## SnHfSiO6 (space group P222_1, orthorhombic), P2221 order with 0% unlike pairs
revPBE results
formation energy per atom: -2.2 eV/atom

## Mn2CoNi (space group Pmmm, orthorhombic)
DFT (LDA) results
remark: not the ground state; doubtful
average band velocity magnitude at E_F: 2.123 10⁵ m/s

## ReMoS2Se2 (space group P3m1, trigonal)
rev-vdW-DF2 results
Fermi-level density of states: 0.569 states/eV per atom

## Hf2ZrSi3O12 (space group P1, triclinic)
SevenNet-l3i5+D3(BJ) (machine-learned potential) results
G_VRH: 14.59 GPa
Young's modulus E in the Hill approximation: 38.81 GPa
Poisson's ratio (Voigt–Reuss–Hill average): 0.330
polycrystalline P-wave velocity: 3.784 km/s
transverse acoustic velocity v_T in polycrystalline form: 1.907 km/s
θ_D from elastic constants: 249.3 K

## β-stannous selenide, +0.75% biaxial strain in the (010) plane
rev-vdW-DF2 results
ΔE vs. the undeformed cell: 1.091 meV atom⁻¹
mean biaxial stress (tension positive): 0.890 GPa

## GeBi2Te4 (space group R-3m, rhombohedral), +2% biaxial strain in the (0001) plane
rev-vdW-DF2 results
conduction-band effective mass: 0.12 m_e

## PbCaTi2O6 (space group P4/mmm)
DFT-HSE06 results
calculated bandgap energy: 3.3 eV

## Sn2GeSe3 (space group P-3m1, trigonal)
DFT (LDA) results
atomic volume: 24 Å^3/atom

## Mo3Ag (space group Pm-3m)
DFT-PBEsol results
density of states within about 0.2 eV of the Fermi energy: 0.602 states/eV per atom
average band velocity magnitude at E_F: 6.356 10⁵ m/s
direction-averaged Drude plasma frequency: 6.798 eV
direction-averaged ρλ: 7.380 10⁻¹⁶ Ω m²
G_VRH: 96.98 GPa
Young's modulus E in the Hill approximation: 257.0 GPa

## KLaTe2 (space group R-3m, rhombohedral), +3% uniaxial strain along [1-100], other dimensions held
DFT-PBE results
mean nearest-neighbour distance: 3.351 Å
shortest K–X distance (X in the first shell): 3.618 Å
distance from potassium to the furthest atom in its first coordination sphere: 3.682 Å

## C11b Cr2Al (space group I4/mmm), +1% uniaxial strain along [110]
CHGNet 0.3.0 (machine-learned potential) results
atomic volume: 13 Å^3/atom

## SnFeGe (space group Ima2, orthorhombic), spins ferromagnetic
DFT-PBEsol results
density of states within about 0.4 eV of the Fermi energy: 0.575 states/eV per atom
spin polarization near E_F: -25.69 %
largest local magnetic moment (spin contribution): 1.486 Bohr magnetons

## SrSn2Si2 (space group P-3m1, trigonal), +1.5% uniaxial strain along [0001]
DFT-PBEsol results
calculated bandgap energy: 0.0 eV

## Sn2Pb3Se4Te (space group I4mm)
DFT (LDA) results
formation energy per atom: -0.4 eV/atom

## BiScO3 (space group R3c)
WC results
calculated minimum vertical band gap: 3.166 eV

## CdSeMoO6, isolated sheet, -1.5% biaxial strain in its plane
WC results
IP: 8.3 eV